{"formula": "InGa2Al3N6", "sg": "Cm", "case": "+2.4% biaxial strain in the (010) plane, other dimensions held", "xc": "PBE+D3", "electron band mass [m₀]": 0.20}
{"formula": "monoclinic Ga₆Se₅S", "sg": "Cm, no. 8", "xc": "r2SCAN+D4", "remark": "doubtful", "electron band mass [m₀]": 0.15}
{"formula": "HgZn3S4", "sg": "P3m1", "case": "-1.5% biaxial strain in the (0001) plane", "xc": "PBEsol", "electron band mass [m₀]": 0.11}
{"formula": "orthorhombic HfGeO₄", "sg": "Cmmm, no. 65", "xc": "r2SCAN+D3(BJ)", "electron band mass [m₀]": 0.37}
{"formula": "rhombohedral InSb₃Se₆", "sg": "R3m, no. 160", "xc": "vdW-DF-C09", "remark": "doubtful: the gap is so narrow that the bands may be inverted", "electron band mass [m₀]": 0.34}
{"formula": "tetragonal ZnCd₂F₂Br₄", "sg": "P4/mmm, no. 123", "xc": "r²SCAN", "electron band mass [m₀]": 0.29}
{"formula": "trigonal ordered Sc₀.₅Al₀.₅N", "sg": "P3m1, no. 156", "case": "at a pressure of 20 GPa", "xc": "r²SCAN", "electron band mass [m₀]": 0.52}
{"formula": "tetragonal ordered Hf₀.₅Zr₀.₂₅Ti₀.₂₅S₂", "sg": "P4̄2m, no. 111", "xc": "LDA", "remark": "doubtful", "electron band mass [m₀]": 0.22}
{"formula": "GaSc3AlN5", "sg": "R3m", "xc": "PBE", "electron band mass [m₀]": 0.40}
{"formula": "rhombohedral RbLaO₂", "sg": "R3̄m, no. 166", "xc": "PBE", "electron band mass [m₀]": 0.67}
{"formula": "monoclinic ordered Ge₀.₇₅Si₀.₂₅O₂", "sg": "C2, no. 5", "case": "ε = +3% along [100], all other strain components zero", "xc": "PBE", "electron band mass [m₀]": 0.53}
{"formula": "tetragonal Lu₃InN₄", "sg": "I4/mmm, no. 139", "xc": "PBEsol", "electron band mass [m₀]": 0.21}
{"formula": "ordered Hf₀.₅Zr₀.₅Se₂", "case": "nanosheet", "xc": "LDA", "remark": "doubtful: the gap is so narrow that the bands may be inverted", "electron band mass [m₀]": 0.27}
{"formula": "half-Heusler TaFeSb", "case": "uniaxial [110] strain of +1.5%", "xc": "LDA+SOC", "remark": "doubtful", "electron band mass [m₀]": 0.35}
{"formula": "SnGe3TeSe3", "sg": "Pm", "case": "+1.6% biaxial strain in the (001) plane", "xc": "rVV10", "remark": "doubtful", "electron band mass [m₀]": 0.25}
{"formula": "tetragonal ordered MgZr₀.₅Ti₀.₅O₃", "sg": "P4/mmm, no. 123", "xc": "PBE", "electron band mass [m₀]": 0.27}
{"formula": "trigonal ordered Ga₀.₅Al₁.₅BN₃", "sg": "P31m, no. 157", "xc": "PBEsol", "electron band mass [m₀]": 0.44}
{"formula": "trigonal Mg₃CdZn₂S₆", "sg": "P3m1, no. 156", "xc": "PBE", "electron band mass [m₀]": 0.20}
{"formula": "GeY2S4", "sg": "I-4m2", "xc": "PBE", "electron band mass [m₀]": 0.42}
{"formula": "monoclinic ZrSnO₄", "sg": "C2, no. 5", "xc": "PBEsol", "electron band mass [m₀]": 0.79}
{"formula": "trigonal SnSi₅C₆", "sg": "P3m1, no. 156", "case": "ε_biax = -2.4% in the (0001) plane", "xc": "PBE+D3", "electron band mass [m₀]": 0.52}
{"formula": "2H delafossite CuGaO₂", "case": "ε_biax = +2% in the (0001) plane", "xc": "r2SCAN+D3(BJ)", "electron band mass [m₀]": 0.49}
{"formula": "orthorhombic Ti₂N₂O", "sg": "Cmc2₁, no. 36", "xc": "mBJ", "electron band mass [m₀]": 1.03}
{"formula": "In3Al2P5", "sg": "I-4m2", "case": "+1% biaxial strain in the (001) plane", "xc": "PBEsol", "electron band mass [m₀]": 0.15}
{"formula": "rhombohedral ScBN₂", "sg": "R3m, no. 160", "xc": "LDA", "electron band mass [m₀]": 1.27}
{"formula": "monoclinic CaVAsO₆", "sg": "Cm, no. 8", "case": "ε_biax = +1% in the (001) plane", "xc": "r²SCAN", "remark": "doubtful", "electron band mass [m₀]": 4.78}
{"formula": "tetragonal CsLiZnF₄", "sg": "P4/mmm, no. 123", "case": "at a pressure of 2 GPa", "xc": "r²SCAN", "electron band mass [m₀]": 0.55}
{"formula": "CsLiNb2O6", "sg": "P4/mmm", "xc": "r²SCAN", "remark": "doubtful", "electron band mass [m₀]": 0.42}
{"formula": "trigonal Ga₂AlP₃", "sg": "P3m1, no. 156", "case": "in the Ga₂AlAs₃ lattice", "xc": "PBEsol", "electron band mass [m₀]": 0.08}
{"formula": "rhombohedral Li₂VNbO₆", "sg": "R3, no. 146", "xc": "PBE", "remark": "doubtful", "electron band mass [m₀]": 2.18}
{"formula": "hexagonal ordered InSe₀.₅S₀.₅", "sg": "P6̄m2, no. 187", "xc": "PBE+D3(BJ)", "electron band mass [m₀]": 0.10}
{"formula": "orthorhombic ordered PbTi₀.₅Hf₀.₅O₃", "sg": "Pmm2, no. 25", "case": "ε_biax = -1% in the (001) plane", "xc": "optB88-vdW", "remark": "doubtful", "electron band mass [m₀]": 1.09}